[r²SCAN+U] V6Fe4Cu3O24 (P1): stiffness coefficient c44 = 39.3 GPa, stiffness coefficient c55 = 41.3 GPa, stiffness coefficient c66 = 44.4 GPa, stiffness coefficient c14 = -9.5 GPa, stiffness coefficient c15 = -15.8 GPa, stiffness coefficient c16 = -0.5 GPa
[r2SCAN] Cu2C3S3 (P-1): stiffness coefficient c45 = -18.9 GPa, stiffness coefficient c46 = -4.2 GPa, stiffness coefficient c56 = 7.4 GPa
[r²SCAN+rVV10] Ba4Sb2O (P21/m): stiffness coefficient c44 = 18.1 GPa, stiffness coefficient c55 = 18.9 GPa, stiffness coefficient c66 = 11.4 GPa, stiffness coefficient c15 = -17.2 GPa, stiffness coefficient c25 = 0.1 GPa, stiffness coefficient c35 = 2.6 GPa
[r2SCAN] Cr2Ti3Si3 (P63/mcm): stiffness coefficient c11 = 308 GPa, stiffness coefficient c12 = 136 GPa, stiffness coefficient c13 = 16.4 GPa, stiffness coefficient c33 = 377 GPa, stiffness coefficient c44 = 84.8 GPa
[r2SCAN] SrZrP2O8 (C2/m): stiffness coefficient c11 = 87.0 GPa, stiffness coefficient c12 = 45.6 GPa, stiffness coefficient c13 = 28.7 GPa, stiffness coefficient c22 = 198 GPa, stiffness coefficient c23 = 59.3 GPa, stiffness coefficient c33 = 116 GPa
[r2SCAN] La2Ga3Ge (Pmm2): stiffness coefficient c11 = 158 GPa, stiffness coefficient c12 = 40.3 GPa, stiffness coefficient c13 = 42.7 GPa, stiffness coefficient c22 = 114 GPa, stiffness coefficient c23 = 40.5 GPa, stiffness coefficient c33 = 170 GPa
[r2SCAN] TaLaSr2N4 (Pmn21): stiffness coefficient c11 = 125 GPa, stiffness coefficient c12 = 87.5 GPa, stiffness coefficient c13 = 66.6 GPa, stiffness coefficient c22 = 138 GPa, stiffness coefficient c23 = 77.7 GPa, stiffness coefficient c33 = 84.7 GPa
[r2SCAN] Dy3Pt2Ga9 (Immm): stiffness coefficient c44 = 74.4 GPa, stiffness coefficient c55 = 84.0 GPa, stiffness coefficient c66 = 40.4 GPa
[r2SCAN] PdNi3Y4 (Pm): stiffness coefficient c44 = 25.7 GPa, stiffness coefficient c55 = 27.8 GPa, stiffness coefficient c66 = 36.0 GPa, stiffness coefficient c15 = -3.1 GPa, stiffness coefficient c25 = 0.6 GPa, stiffness coefficient c35 = -0.5 GPa
[r2SCAN] In3Pd4Sc2 (P-3m1): stiffness coefficient c11 = 181 GPa, stiffness coefficient c12 = 105 GPa, stiffness coefficient c13 = 69.3 GPa, stiffness coefficient c33 = 200 GPa, stiffness coefficient c44 = 25.3 GPa, stiffness coefficient c14 = 23.1 GPa
[r2SCAN] CoPt2Sn4 (R-3m): stiffness coefficient c11 = 145 GPa, stiffness coefficient c12 = 79.7 GPa, stiffness coefficient c13 = 82.1 GPa, stiffness coefficient c33 = 199 GPa, stiffness coefficient c44 = 47.4 GPa, stiffness coefficient c14 = 6.9 GPa
[r2SCAN] Ag2RhCa6 (P-62m): stiffness coefficient c11 = 50.8 GPa, stiffness coefficient c12 = 22.7 GPa, stiffness coefficient c13 = 29.1 GPa, stiffness coefficient c33 = 51.9 GPa, stiffness coefficient c44 = 23.4 GPa